Simulation summary

compound & space group & theory & result \\
\hline
RaCd2As2 & P-3m1 & r2SCAN+rVV10 & mass per unit volume 7.04 g/cm³; cohesive energy (E$_{coh}$) 2.83 eV per atom \\
LiEuAs & P6$_3$/mmc, no. 194 & r2SCAN+rVV10 & mass per unit volume 5.93 g/cm³; energy above the lowest-energy combination of other phases 8 meV/atom; cohesive energy (E$_{coh}$) 3.57 eV per atom; electronic density of states at the Fermi level N(E$_F$) 0.19 per eV per atom \\
P$_4$S$_3$Br$_2$ & Cm, no. 8 & r2SCAN+D4 & mass per unit volume 2.25 g/cm³; energy above the lowest-energy combination of other phases 46 meV/atom \\
BaPd$_5$Pb$_3$ & Cmcm, no. 63 & r2SCAN meta-GGA & mass per unit volume 10.37 g/cm³; energy above the lowest-energy combination of other phases 48 meV/atom; cohesive energy (E$_{coh}$) 3.87 eV per atom; electronic density of states at the Fermi level N(E$_F$) 0.42 per eV per atom \\
Fe(OH)$_2$F & Cm, no. 8 & r2SCAN meta-GGA & mass per unit volume 2.99 g/cm³; cohesive energy (E$_{coh}$) 4.19 eV per atom \\
Rb$_2$AuSb & Cmcm, no. 63 & r2SCAN meta-GGA & mass per unit volume 5.35 g/cm³; energy above the lowest-energy combination of other phases -42 meV/atom; cohesive energy (E$_{coh}$) 2.47 eV per atom \\
Na14Bi5 & I-4 & r2SCAN meta-GGA & mass per unit volume 4.08 g/cm³; energy above the lowest-energy combination of other phases 22 meV/atom; cohesive energy (E$_{coh}$) 1.88 eV per atom; electronic density of states at the Fermi level N(E$_F$) 0.50 per eV per atom \\
NCl5 & R3m & r2SCAN+D3 & mass per unit volume 2.07 g/cm³ \\